DFT results

When Ag₂CuIn (space group P3m1, No. 156) (at 4 GPa) is calculated with r2SCAN, the relative volume change is -3.901 %. We ran HSE06+BSE on Ge₂N₂O (space group Cmc2₁, No. 36) (-0.75% uniaxial strain along [100]) and found that its RI at 589 nm (incl. excitons) is 2.083. Measurements on Ge2N2O (phase not stated) find a refractive index of 1.8 (film, GeO2 layer nitrided by long ammonia anneal). We ran HSE06 on BaHSeBr (space group P6₃mc, No. 186) (remark: doubtful) and found that its average electron effective mass is 0.74 m_e. When Cr5Te4 (space group I4/m) is calculated with MACE-MPA-0 (machine-learned potential), the compression modulus is 47 GPa. When CdBiAsO₅ (space group P-1, No. 2) (+1.5% biaxial strain in the (001) plane) is calculated with HSE06, the calculated minimum direct band gap is 4.589 eV. When LaCe2Sn3Bi6 (space group C2/m) (+2% uniaxial strain along [010]) is calculated with HSE06, the calculated band gap E_g is 0.00 eV. We ran PBEsol+D3 on ZnGa2Po4 (space group Fmm2) (remark: doubtful: it includes the strain energy of another functional's geometry) and found that its relative energy E_rel (reference: I-4 ordering) is 7.630 meV per atom. We ran PBEsol on CsScS₂ (space group P6₃/mmc, No. 194) and found that its average electron effective mass is 0.53 m_e. We ran PBEsol on Pb₂STe (space group P4/mmm, No. 123) and found that its lattice parameter along the a axis is 4.387 Å, its cell parameter along the c axis is 6.210 Å, its crystallographic density D_x is 7.975 g/cm³ and its average nearest-neighbour interatomic distance is 3.102 Å. We ran GW (G0W0@LDA) on Cd₂ZnS₂Se (space group P3m1, No. 156) (at 4.5 GPa) and found that its calculated minimum direct band gap is 1.212 eV. We ran HSE06+D3 on C₁₄H₂₄Si₂ (space group C2/m, No. 12) (remark: doubtful: two programs disagree under rVV10) and found that its average electron effective mass is 2.33 m_e. When EuNiSn₃ (space group I4mm, No. 107) (-0.8% biaxial strain in the (001) plane) is calculated with PBEsol, the net spin moment is 1.37 μB/atom. We ran HSE06 on RbScGaF₇ (space group Amm2, No. 38) (-1.2% uniaxial strain along [001]) and found that its calculated minimum direct band gap is 7.243 eV, its E(ε) − E(0) is 0.909 meV per atom and its axial stress under uniaxial loading (tensile positive) is -1.047 GPa. When Zr3Ru3Ge2Si (space group P-62m) is calculated with r2SCAN, the volume is 16.2 A^3/atom. When LaPtGaSi (space group Cmcm, No. 63) is calculated with r2SCAN, the near-Fermi-level density of states (DOS, window half-width ≈ 0.2 eV) is 0.404 states/eV per atom, the Hill shear modulus is 57.51 GPa, the isotropic Young's modulus in the Voigt–Reuss–Hill (VRH) scheme is 146.7 GPa, the Poisson's ratio from the Hill-averaged bulk and shear moduli is 0.276, the polycrystalline longitudinal elastic wave velocity v_l is 4.616 km s⁻¹ and the transverse wave speed c_T in a polycrystalline solid is 2.568 km s⁻¹. We ran PBEsol on HgPb₂SnS₄ (space group Cmmm, No. 65) and found that its volume is 23.9 A^3/atom.